DFT results

## Cd2ZnSSe2 (space group #36)
HSE06 hybrid DFT results
calculated bandgap: 1.96 eV